Computed values

Calculations on aqueous [Co(C3H4N2)2(H2O)4]²⁺ (octahedral, quartet, ligand bound by 2 ring N, protonated at ring N ×2; ligand, in any protonation state: pyrazole) with ωB97M-V/SMD//B3LYP-D4 with no outer waters yield a lowest Wiberg bond order from Co to the ligand's ring N of 0.22, a highest Wiberg bond order from Co to the ligand's ring N of 0.23, a WBI_min(Co–OH2) of 0.13 and a max. WBI(Co–OH2) of 0.15.